According to RPBE, N diffusion along the Σ13 (320)[001] symmetric tilt grain boundary in fcc Cu (remark: the same calculation in r2SCAN missed its lab check) has a solute segregation energy from the preferred site in bulk copper (negative for binding) of -0.59 eV.